Calculated properties

triclinic Mg13Pt2 [P-1] by r²SCAN -> states at Fermi level with spin-orbit coupling 0.35 per eV per atom, cohesive energy with spin-orbit coupling 2.45 eV/atom
rhombohedral CaMg2CuAu4 [R-3m] by r²SCAN -> states at Fermi level with spin-orbit coupling 0.26 per eV per atom